Task: estimate the r2SCAN+rVV10 result for the (10-11) surface of CaAl2Ge2 (P-3m1).
Answer: surface energy σ 0.8 J/m^2